According to PBEsol, La on Si's site in β-Si3N4 in P63/m (charge -1, La relaxed off the site, like an interstitial beside a vacancy) (remark: its small supercell probably lowers the symmetry) has a distance from La to N (the 5th nearest N among the neighbors of La and of its starting site) of 3.99 Å and a stretching force constant between La and N (the 5th nearest N among the neighbors of La and of its starting site) of -0.5 eV/Å².